First-principles data

Crystal; Space group; Case; Functional; Remark; Result
Zr5Al3C; P63/mcm, hexagonal; -; r²SCAN; -; electrical resistivity due to phonon scattering at 300 K in the direction of highest conductivity (r²SCAN plus any spin-orbit coupling correction) 46.58 μΩ cm
barium iodate; Pa-3, cubic; -; r²SCAN; -; net magnetic moment μ 0.00 μ_B/atom
KBeSb; P63/mmc; -; r²SCAN; -; calculated bandgap energy 1.08 eV
CoSnTa2O8; C2/c, monoclinic; -; r²SCAN+U, with HSE06's ε∞; -; "frequency of the highest optical mode at the Γ point (LO–TO splitting included) 837 1/cm; static birefringence Δn(0) 0.82"
SnBi2Sb2; P3m1, trigonal; -; r²SCAN+rVV10; -; volume per atom 31.4 Å³/atom
Ir4Cu; R-3m; -; r²SCAN; -; net magnetic moment μ 0.00 μ_B/atom
SrTaS3; Pnma; -; PBEsol; -; "density ρ 6.00 g/cm3; energy relative to the most stable decomposition products 93 meV/atom; electronic density of states at the Fermi level N(E_F) 0.64 per eV per atom"
K2Cu3(SeO3)4; P-1; -; r²SCAN+U; -; "shear modulus μ 11 GPa; Young's modulus 29 GPa"
CaIn2N2; R-3m; -; r²SCAN; -; heat of formation -0.57 eV/atom
TiNb6V4O14; C2/c; gap: HSE06, wavelength: 589, thickness: 500; r²SCAN+U with independent particles and HSE06's gap, at long wavelengths; -; "static refractive index in the independent-particle approximation 2.99; independent-particle birefringence Δn in the long-wavelength limit 0.938"
ordered Ba0.5Sr0.5Te; R-3m, rhombohedral; -; r²SCAN; -; "shear modulus μ 20 GPa; Young's modulus 50 GPa"
ordered AuIn0.5Ga0.5Te2(010) slab; I222, orthorhombic; -; r²SCAN; -; IP 5.58 eV
CuMg2ScTe4; I-42m, tetragonal; -; r²SCAN+rVV10; -; "shear modulus μ 12 GPa; Young's modulus 33 GPa"
ordered In0.8Ga0.2P; C2, monoclinic; -; HSE06; -; heat of formation -0.36 eV/atom
Ca5In2P6; Pbam; -; r²SCAN; -; energy relative to the most stable decomposition products 6 meV/atom
BaCu2GeTe4; Cc, monoclinic; NM calculation; r²SCAN+rVV10; -; "density ρ 5.84 g/cm3; atomization energy per atom 3.65 eV/atom; electronic density of states at the Fermi level N(E_F) 0.013 per eV per atom"
Hg2Mo2O7; P-1, triclinic; -; PBEsol; -; volume per atom 18.2 Å³/atom
ordered Cd0.5Zn0.5Sb; P21/c, monoclinic; -; strained cells' levels (r²SCAN, without spin-orbit coupling); -; valence-band deformation potential 2.0 eV
AcB4; P4/mbm, tetragonal; -; r²SCAN; -; calculated bandgap energy 0.00 eV
LiLaPt2O4; P42/mmc; (211) surface; r²SCAN; perhaps lowered by a distortion; surface energy per unit area 1.10 J/m²
FeTe; Cmme; double counting: fixed, bands: r2scan, kelvin: 600; r²SCAN+DMFT at 600 K with a fixed double counting, paramagnetic, with an assumed rate for phonons; -; ρ(T = 600 K) calculated within DMFT 510 μΩ cm
Cs2(NO3)Br; Pnma; -; r²SCAN+rVV10; -; heat of formation -1.38 eV/atom
MgTe9; C2; temperature: 600, bands: hse06, carriers: holes, doping: 19; AMSET without the carriers' screening of phonons (r²SCAN's bands fitted to HSE06's, with spin-orbit coupling); -; "relative contribution of polar optical phonons to hole scattering in the pure crystal at 600 K 68 %; hole POP scattering rate at 600 K (undoped crystal) 82.5 per ps; thermoelectric power from AMSET for 10¹⁹ holes/cm³ at 600 K 447 μV K⁻¹"
ordered Mg0.25Cd0.75Sb2; C222, orthorhombic; temperature: 300; Boltzmann equation in r²SCAN+rVV10; -; "average lattice thermal conductivity at 300 K from the Boltzmann transport equation with r2SCAN 1.44 W m⁻¹ K⁻¹; κ_lat along the lowest-conductivity axis (T = 300 K, BTE, r²SCAN) 1.12 W m⁻¹ K⁻¹; κ_ph anisotropy ratio (max/min, 300 K, r2SCAN-BTE) 1.67; mean relative phonon linewidth at 300 K (BTE, r2SCAN) 2.38 %; wave-like tunneling fraction of the lattice thermal conductivity at 300 K from the Boltzmann transport equation with r2SCAN 6.74 %"